Computed values

compound & symmetry & case & functional & remark & result \\
\hline
cubic Cs₂CrF₆ & Fm-3m & (110) surface plane, 9.4 Å thick film & GGA-PBEsol & - & E_vac − EF 5.65 eV \\
weissbergite (thallium antimony disulfide) & P-1 & (100) surface plane, 8.6 Å thick film & r²SCAN & - & electron affinity χ 3.75 eV \\
In2Ga2BAs5 & Cm & - & GGA-PBEsol & - & Debye temperature ΘD from the average sound velocity 310.3 K \\
Mg4STe3 & Pmn21 & Au substituting for Mg (site 3 of 3), 1 in 16 & DFT-LDA & - & total spin moment per cell 0.999 μB; largest local spin magnetic moment μ_spin 0.187 μB \\
MoSn3S4Te4 & Cm & neutral Mo-on-Te antisite (3-fold site), 24-atom cell & AM05 & - & N(E) within ~0.4 eV of EF 0.401 states/eV per atom \\
Hf4Ti2Al3C3 & C2/c & neutral Al-on-Ti antisite, 24-atom cell, from the pure elements & PET-OMAD-S (machine-learned potential) & - & ΔEf 1.99 eV \\
CoPdNi & C2/m & (100) surface, 10.6 Å film & r2SCAN+rVV10 & - & surface formation energy 2.25 J/m^2 \\
monoclinic CaAuBiSe₃ & P2₁/m & (100) surface plane, 15.1 Å thick film & HSEsol & - & calculated band gap Eg 1.09 eV \\
tetragonal CaAg₂Zn₂ & I4/mmm & - & r²SCAN & - & V/N 20.2 A^3/atom \\
tetragonal MgSc₆In & P4/mmm & Ta replacing Sc (next to 2 In, 2 Mg and 8 Sc), 1 out of 24 & HSE & - & N(E) within ~0.4 eV of EF 0.983 states/eV per atom \\
tetragonal cadmium indium selenide & I-42m & neutral vacancy on the In sublattice (site 2 of 2), 28-atom supercell, referenced to the pure elements & GGA-PBEsol & - & ΔEf 3.59 eV \\
tetragonal HfNb₂Si₂ & P4/mbm & - & PET-OMat-S (machine-learned potential) & - & V/N 16.6 A^3/atom \\
tetragonal Sc₂NiAl & P4/mmm & (110) surface plane, 4.5 Å thick film & HSE & - & E_vac − EF 3.49 eV \\
rhombohedral CaAu₂Al & R-3m & (11-20) surface plane, 6.7 Å thick film & HSE & - & calculated band gap Eg 0.00 eV \\
monoclinic RuCuZn₂ & C2/m & neutral O interstitial, 36-atom supercell, referenced to the pure elements & HSE & doubtful: it includes the strain energy of another functional's geometry & ΔEf 0.02 eV \\
rhombohedral Ti₃CuAg₂S₈ & R-3m & - & r²SCAN & - & N(E) within ~0.4 eV of EF 0.328 states/eV per atom; elastic stiffness c11 126.3 GPa; elastic stiffness c12 65.82 GPa; elastic stiffness c13 61.28 GPa; elastic stiffness c33 126.7 GPa; elastic stiffness c44 -6.30 GPa \\
TaW4Mo & P21/m & neutral W vacancy (next to 3 Mo and 5 W), 24-atom cell, from the pure elements & rev-vdW-DF2 & doubtful: it includes the strain energy of another functional's geometry & ΔEf 4.49 eV \\
orthorhombic TiNb₂Ge₆ & C222 & Sn replacing Ge (next to 5 Ge, 2 Nb and 3 Ti), 1 out of 24 & r²SCAN & - & cell parameter a 4.970 Å; b lattice parameter 8.637 Å; c-axis lattice parameter 6.803 Å; mean distance between the dopant and its 10 nearest neighbours 2.854 Å; volume change per atom 1.258 % \\
tetragonal Mn₅ZnGa₂ & I4/mmm & (100) surface plane, 3.8 Å thick film & HSE12 & doubtful: the cells may be in different spin or electronic states, so their differences needn't come from the stated change & N(E) within ~0.2 eV of EF 0.257 states/eV per atom; electron spin polarization in an energy window around EF 19.47 %; largest local spin magnetic moment μ_spin 4.189 μB \\
monoclinic Li₂ScMnSe₄ & P2/m & As replacing Se (next to 3 Li, 2 Mn and 1 Sc), 1 out of 16 & HSE & doubtful: it includes the strain energy of another functional's geometry & energy of substitution 1.83 eV \\
LaCN2F & Cmcm & P substituting for N, 1 in 20 & HSE & - & energy of substitution 3.00 eV \\
monoclinic CaLa₂Ni₄Ga₂ & C2/m & (001) surface plane, 8.0 Å thick film & MS-B86bl & - & N(E) within ~0.2 eV of EF 0.622 states/eV per atom \\
orthorhombic ScIrAl₂ & Cmcm & (001) surface plane, 7.0 Å thick film & GGA-PBEsol & - & N(E) within ~0.2 eV of EF 0.469 states/eV per atom \\
ilmenite-type calcium metastannate & - & P replacing O, 1 out of 24 & GGA-PBEsol & - & calculated energy gap between occupied and unoccupied states 0.588 eV \\
trigonal CsRbCd₂P₂ & P-3m1 & (11-20) surface plane, 11.0 Å thick film & HISS & - & electron affinity χ 2.41 eV \\
hexagonal Ti₄SiC₂Sb & P-6m2 & - & vdW-DF & doubtful: it includes the strain energy of another functional's geometry & ΔHf -0.71 eV per atom \\
monoclinic ZrTiGe₄O₁₂ & C2 & neutral vacancy on the Ge sublattice (site 1 of 2), 36-atom simulation cell & LC-ωPBE & - & calculated largest energy gap near the Fermi level 6.601 eV; calculated energy gap between occupied and unoccupied states 6.601 eV; total spin moment per cell 2 μB; largest local spin magnetic moment μ_spin 0.604 μB \\
orthorhombic LaRu₂GeN & Cmcm & neutral vacancy on the La sublattice, 30-atom simulation cell & GGA-PBEsol & - & N(E) within ~0.4 eV of EF 0.606 states/eV per atom \\
anticotunnite dimagnesium silicide & - & (001) surface plane, 4.0 Å thick film & r2SCAN+D4 & doubtful: it includes the strain energy of another functional's geometry & surface formation energy 0.76 J/m^2 \\
hexagonal Sr₅Bi₃ & P6₃/mcm & Y replacing Sr (3-fold site), 1 out of 20 & HSE & - & energy of substitution 0.57 eV \\
monoclinic Ti₃Cu₂Al₄ & C2/m & (010) surface plane, 8.5 Å thick film & AM05 & - & N(E) within ~0.2 eV of EF 0.806 states/eV per atom \\
cubic TaMoNiAl & F-43m & (110) surface plane, 10.8 Å thick film & HSE & - & N(E) within ~0.2 eV of EF 0.399 states/eV per atom \\